First-principles data

Task: estimate the PBE+D3(BJ) result for W₂TiReS₈ (P3m1) (+1% uniaxial strain along [11-20]).
Answer: total magnetic moment per atom 0.03 μ_B/atom

Task: estimate the PET-OMAD-S (machine-learned potential) result for Hf₂NbN₃ (P3̄m1) (+4.5% uniaxial strain along [0001]).
Answer: volume 11.2 Å³ per atom

Q: What does DFT-PBEsol give for In5Cl9 (R-3c) (at 6 GPa)?
A: The cell parameter a is 11.62 Å, the unit-cell edge length c is 15.97 Å, the calculated density is 4.762 g cm⁻³ and the average nearest-neighbor distance ⟨dNN⟩ is 2.588 Å.

Task: estimate the DFT-PBEsol result for ordered GeS₀.₅Te₀.₅ (Cm) (-4.5% uniaxial strain along [010], other dimensions held).
Answer: energy relative to the unstrained structure 18.39 meV/atom and stress along the uniaxial loading direction (positive for tension) -5.781 GPa